Relaxed structures from a DFT study of the reaction SnH4(g) → SnH3* + H* (dissociative adsorption; SnH3 goes to the Ge rest atom and H to the Ge adatom) at an adatom and the nearest rest atom (bare Ge and bare Ge) on clean Ge(111)-2×2 with adatoms

They can include metastable forms and reference structures, such as a clean host or a free molecule. Learned potentials proposed many of the starting structures, and made any amorphous part.

A slab (Ge99H16Sn), relaxed in r2SCAN+rVV10 with the first 36 atoms held:
116
Lattice="13.8573 0 0 6.9286 12.0007 0 0 0 30" pbc="T T F"
H 0 0 6
H 6.929 0 6
H 3.464 2 6
H 10.393 2 6
H 6.929 4 6
H 13.857 4 6
H 3.464 6 6
H 10.393 6 6
H 6.929 8.001 6
H 13.857 8.001 6
H 10.393 10.001 6
H 17.322 10.001 6
Ge 0 0 7.54
Ge 6.929 0 7.54
Ge 3.464 2 7.54
Ge 10.393 2 7.54
Ge 6.929 4 7.54
Ge 13.857 4 7.54
Ge 3.464 6 7.54
Ge 10.393 6 7.54
Ge 6.929 8.001 7.54
Ge 13.857 8.001 7.54
Ge 10.393 10.001 7.54
Ge 17.322 10.001 7.54
Ge 2.309 0 8.357
Ge 9.238 0 8.357
Ge 5.774 2 8.357
Ge 12.703 2 8.357
Ge 2.309 4 8.357
Ge 9.238 4 8.357
Ge 5.774 6 8.357
Ge 12.703 6 8.357
Ge 9.238 8.001 8.357
Ge 16.167 8.001 8.357
Ge 5.774 10.001 8.357
Ge 12.703 10.001 8.357
Ge 2.302 0.002 10.807
Ge 5.762 1.981 10.764
Ge 12.707 1.997 10.803
Ge 9.238 4.013 10.801
Ge 16.152 4 10.813
Ge 5.784 6.006 10.801
Ge 12.696 6.009 10.765
Ge 9.243 8.009 10.809
Ge 16.162 8.003 10.803
Ge 5.785 9.999 10.765
Ge 12.707 9.995 10.807
Ge 16.173 11.988 10.812
Ge 4.619 -0.001 11.618
Ge 8.063 2.001 11.567
Ge 4.631 3.982 11.567
Ge 11.564 4.015 11.59
Ge 8.09 6.011 11.642
Ge 14.98 6.009 11.617
Ge 11.564 7.984 11.625
Ge 18.483 8.021 11.591
Ge 8.062 10.005 11.625
Ge 18.5 11.977 11.615
Ge 15.005 1.996 11.656
Ge 15.013 9.991 11.655
Ge 8.019 2.006 14.009
Ge 4.655 3.948 14.009
Ge 11.59 4.081 14.04
Ge 4.667 8.079 14.041
Ge 14.984 1.999 14.127
Ge 8.108 6.044 14.102
Ge 14.912 6.029 14.084
Ge 11.572 7.952 14.075
Ge 8.029 9.998 14.074
Ge 15.024 9.976 14.126
Ge 18.549 11.928 14.082
Ge 11.542 11.993 14.067
Ge 10.407 2.002 14.471
Ge 17.319 6.014 14.473
Ge 10.367 9.954 14.727
Ge 3.453 2.001 14.889
Ge 6.95 4.037 14.889
Ge 13.864 11.989 14.886
Ge 13.86 3.999 15.005
Ge 10.395 5.992 15.001
Ge 6.921 7.999 15.002
Ge 17.317 10.001 15.006
Ge 0.038 -0.001 15.069
Ge 13.837 8.034 15.073
Ge 10.444 1.971 16.87
Ge 17.244 6.043 16.872
Ge 10.274 9.812 17.109
Ge 3.41 2.028 17.36
Ge 6.974 4.097 17.379
Ge 13.902 11.969 17.356
Ge 13.732 4.176 17.513
Ge 10.477 6.097 17.489
Ge 6.965 8.125 17.49
Ge 17.53 9.986 17.513
Ge 13.761 7.9 17.621
Ge 6.875 11.873 17.614
Ge 5.796 2.036 17.86
Ge 9.379 3.927 18.001
Ge 5.626 6.092 17.995
Ge 9.358 0.085 18.054
Ge 12.602 2.013 18.07
Ge 16.175 4.15 18.057
Ge 16.218 7.929 18.077
Ge 12.514 10.06 18.12
Ge 9.367 11.873 18.117
Ge 9.235 7.998 18.544
Ge 12.623 6.004 18.754
Ge 5.815 9.937 18.754
Ge 10.367 2.036 19.489
Ge 3.505 5.999 19.492
H 5.914 2.178 19.55
Ge 11.02 11.118 19.9
Sn 5.207 1.224 21.016
H 10.546 10.303 21.118
H 4.285 2.564 21.573
H 6.716 1.223 21.843

A slab (Ge99H16Sn), relaxed in r2SCAN+rVV10 with the first 36 atoms held:
116
Lattice="13.8573 0 0 6.9286 12.0007 0 0 0 30" pbc="T T F"
H 0 0 6
H 6.929 0 6
H 3.464 2 6
H 10.393 2 6
H 6.929 4 6
H 13.857 4 6
H 3.464 6 6
H 10.393 6 6
H 6.929 8.001 6
H 13.857 8.001 6
H 10.393 10.001 6
H 17.322 10.001 6
Ge 0 0 7.54
Ge 6.929 0 7.54
Ge 3.464 2 7.54
Ge 10.393 2 7.54
Ge 6.929 4 7.54
Ge 13.857 4 7.54
Ge 3.464 6 7.54
Ge 10.393 6 7.54
Ge 6.929 8.001 7.54
Ge 13.857 8.001 7.54
Ge 10.393 10.001 7.54
Ge 17.322 10.001 7.54
Ge 2.309 0 8.357
Ge 9.238 0 8.357
Ge 5.774 2 8.357
Ge 12.703 2 8.357
Ge 2.309 4 8.357
Ge 9.238 4 8.357
Ge 5.774 6 8.357
Ge 12.703 6 8.357
Ge 9.238 8.001 8.357
Ge 16.167 8.001 8.357
Ge 5.774 10.001 8.357
Ge 12.703 10.001 8.357
Ge 2.305 0.009 10.807
Ge 5.774 2 10.759
Ge 12.711 2.001 10.808
Ge 2.305 3.993 10.807
Ge 9.234 4.009 10.807
Ge 5.783 6.001 10.807
Ge 12.703 6.001 10.759
Ge 9.234 7.993 10.808
Ge 16.163 8.009 10.807
Ge 5.775 10.001 10.76
Ge 12.711 10.001 10.807
Ge 16.163 11.994 10.807
Ge 4.631 0.019 11.595
Ge 8.061 2 11.596
Ge 4.631 3.979 11.595
Ge 11.56 4.02 11.596
Ge 14.99 6 11.596
Ge 4.631 8.02 11.595
Ge 11.56 7.98 11.596
Ge 8.062 10 11.596
Ge 18.489 11.98 11.596
Ge 1.155 2 11.67
Ge 8.084 6.001 11.669
Ge 15.012 10.001 11.67
Ge 4.658 0.072 14.045
Ge 7.997 2.002 14.045
Ge 4.662 3.925 14.044
Ge 11.588 4.074 14.047
Ge 14.927 6.001 14.046
Ge 11.59 7.926 14.047
Ge 4.66 8.073 14.045
Ge 7.997 10.002 14.046
Ge 18.519 11.926 14.045
Ge 15.01 2.002 14.145
Ge 8.084 6.003 14.145
Ge 15.011 10.003 14.145
Ge 10.392 1.997 14.476
Ge 3.465 5.997 14.475
Ge 10.392 9.997 14.479
Ge 0.004 0.007 15.003
Ge 3.457 1.999 15
Ge 6.933 4.008 14.999
Ge 13.859 3.995 15.004
Ge 10.386 6 15.004
Ge 6.931 7.996 15.002
Ge 13.862 8.007 15.002
Ge 17.315 9.999 14.999
Ge 13.858 11.997 15.001
Ge 10.391 2.027 16.867
Ge 17.314 6.019 16.865
Ge 10.394 10.023 16.87
Ge 6.844 0.155 17.5
Ge 3.632 2.012 17.5
Ge 6.839 3.863 17.498
Ge 13.772 4.154 17.506
Ge 10.561 6.013 17.507
Ge 13.769 7.864 17.502
Ge 6.842 8.155 17.503
Ge 17.487 10.012 17.498
Ge 20.696 11.862 17.504
Ge 9.291 0.101 18.014
Ge 12.596 2.007 18.031
Ge 9.285 3.923 18.032
Ge 16.22 4.1 18.024
Ge 5.668 6.007 18.024
Ge 16.215 7.923 18.029
Ge 9.291 8.103 18.026
Ge 12.601 10.009 18.029
Ge 9.287 11.924 18.031
Ge 5.773 2.008 18.762
Ge 12.703 6.01 18.764
Ge 19.626 10.007 18.762
Ge 10.386 1.998 19.458
Ge 17.322 6.008 19.456
Ge 10.392 10.008 19.461
H 15.191 9.484 20.265
H 13.966 11.924 20.868
Sn 14.964 10.677 21.475
H 16.484 11.313 21.921
H 14.224 9.955 22.834

A slab (Ge99H16Sn), relaxed in r2SCAN+rVV10 with the first 36 atoms held:
116
Lattice="13.8573 0 0 6.9286 12.0007 0 0 0 30" pbc="T T F"
H 0 0 6
H 6.929 0 6
H 3.464 2 6
H 10.393 2 6
H 6.929 4 6
H 13.857 4 6
H 3.464 6 6
H 10.393 6 6
H 6.929 8.001 6
H 13.857 8.001 6
H 10.393 10.001 6
H 17.322 10.001 6
Ge 0 0 7.54
Ge 6.929 0 7.54
Ge 3.464 2 7.54
Ge 10.393 2 7.54
Ge 6.929 4 7.54
Ge 13.857 4 7.54
Ge 3.464 6 7.54
Ge 10.393 6 7.54
Ge 6.929 8.001 7.54
Ge 13.857 8.001 7.54
Ge 10.393 10.001 7.54
Ge 17.322 10.001 7.54
Ge 2.309 0 8.357
Ge 9.238 0 8.357
Ge 5.774 2 8.357
Ge 12.703 2 8.357
Ge 2.309 4 8.357
Ge 9.238 4 8.357
Ge 5.774 6 8.357
Ge 12.703 6 8.357
Ge 9.238 8.001 8.357
Ge 16.167 8.001 8.357
Ge 5.774 10.001 8.357
Ge 12.703 10.001 8.357
Ge 2.306 0.005 10.807
Ge 5.774 1.998 10.761
Ge 12.712 1.997 10.807
Ge 2.306 3.99 10.808
Ge 9.235 4.005 10.807
Ge 5.784 5.997 10.808
Ge 12.706 5.997 10.76
Ge 9.235 7.989 10.807
Ge 16.164 8.005 10.807
Ge 5.774 9.996 10.76
Ge 12.712 9.997 10.808
Ge 16.162 11.99 10.807
Ge 4.631 0.016 11.595
Ge 8.062 1.997 11.595
Ge 4.632 3.977 11.598
Ge 11.562 4.017 11.595
Ge 14.992 5.997 11.598
Ge 4.631 8.015 11.598
Ge 11.561 7.976 11.596
Ge 8.062 9.996 11.594
Ge 18.489 11.976 11.594
Ge 1.156 1.997 11.668
Ge 8.085 5.996 11.67
Ge 15.014 9.996 11.669
Ge 4.662 0.07 14.046
Ge 8.002 1.997 14.046
Ge 4.663 3.922 14.048
Ge 11.592 4.072 14.045
Ge 14.93 5.997 14.049
Ge 11.592 7.921 14.047
Ge 4.662 8.071 14.049
Ge 7.999 9.996 14.044
Ge 18.52 11.921 14.045
Ge 1.155 1.997 14.143
Ge 8.085 5.997 14.145
Ge 15.012 9.997 14.144
Ge 10.399 1.996 14.475
Ge 3.468 5.995 14.479
Ge 10.394 9.993 14.473
Ge 0.006 0.001 14.999
Ge 3.457 1.995 15
Ge 6.935 4.002 15.002
Ge 13.863 3.99 15.001
Ge 10.387 5.995 15.003
Ge 6.934 7.989 15.001
Ge 13.863 8.003 15.004
Ge 17.314 9.996 15.003
Ge 13.862 11.991 14.998
Ge 10.384 2.007 16.864
Ge 17.313 6.013 16.87
Ge 10.387 10.011 16.864
Ge 6.845 0.144 17.497
Ge 3.626 2.005 17.501
Ge 6.84 3.86 17.503
Ge 13.772 4.146 17.504
Ge 10.559 6.003 17.506
Ge 13.769 7.856 17.506
Ge 6.844 8.146 17.504
Ge 17.488 10.004 17.505
Ge 20.697 11.855 17.5
Ge 9.291 0.093 18.028
Ge 12.597 1.999 18.02
Ge 9.286 3.91 18.032
Ge 16.219 4.095 18.028
Ge 5.664 6.002 18.028
Ge 16.215 7.914 18.036
Ge 9.291 8.093 18.026
Ge 12.596 10.002 18.022
Ge 9.286 11.913 18.029
Ge 5.771 1.998 18.747
Ge 12.702 5.998 18.762
Ge 5.774 9.999 18.76
Ge 10.392 1.996 19.458
Ge 3.463 5.999 19.462
Ge 10.394 10 19.457
H 14.064 11.224 20.572
H 8.131 1.626 21.592
Sn 7.211 0.231 21.952
H 5.638 0.666 22.445
H 14.908 11.375 23.217
